Simulation summary

We ran r2SCAN+rVV10 on the TbZn(110) [Pm-3m]/TiAl(101) [P4/mmm] interface and found that its work of separation is 2.78 J/m², its shortest distance across is 2.67 Å and its contact potential is -0.702 eV.
When CaC2S2O6F6 (R-3) is calculated with r2SCAN+rVV10, the net magnetic moment is 0.00 μB per atom.
We ran DFT-r2SCAN on Ti in Al at 450 K and found that its volume added per dissolved atom is 0.867 Å³.
When P4/mmm MnPt(101) on Pmc21 AlInN2(010) [wurtzite (10-10)] is calculated with r2SCAN+rVV10 with HSE06 band edges (remark: this method failed a lab check: a barrier's change between two metals on one substrate), the electron barrier is 0.870 eV and the hole barrier is 1.65 eV.
We ran r2SCAN+rVV10 with HSE06 band edges on a film of NdS(100) [Fm-3m] on RbLuSe2(10-11) [R-3m] (remark: this method failed a lab check: a barrier's change between two metals on one substrate; 4f levels left out) and found that its electron barrier is 0.106 eV and its hole barrier is 2.55 eV.
When Er3Si5 on Ga2AsSb(110) is calculated with DFT-r2SCAN, the interface energy is 0.111 J/m².
When the GeSe(100) [Pnma]/MgTa2O6(100) [P4_2/mnm] interface is calculated with r2SCAN+rVV10, the work of separation is 0.276 J/m², the shortest distance across is 2.82 Å and the interface dipole is -0.123 eV.
We ran r2SCAN+rVV10 with HSE06 band edges on Pm-3m SrTiO3(110) on Pna21 CdP2(100) and found that its valence offset (film less substrate) is -2.58 eV and its conduction offset (film less substrate) is -1.36 eV.
When the LaOBr(001) [P4/nmm]/ScAuSn(100) [F-43m] interface is calculated with r2SCAN+rVV10, the work of separation is 0.288 J/m², the shortest distance across is 3.09 Å and the interface dipole is -0.395 eV.
When a film of LuIr2(111) [Fd-3m] on MgF2(101) [P4_2/mnm] is calculated with r2SCAN+rVV10 with HSE06 band edges (remark: this method failed a lab check: a barrier's change between two metals on one substrate), the electron barrier is 3.14 eV and the hole barrier is 6.49 eV.
We ran r2SCAN+rVV10 on Rh(001) on Y2O3(110) (bixbyite structure) and found that its spacing is 2.22 Å.
When the Ni3B(010) [Pnma]/Sr2ZnN2(001) [I4/mmm] interface is calculated with r2SCAN+rVV10 (remark: this method failed a lab check: work of separation), the work of separation is 2.26 J/m².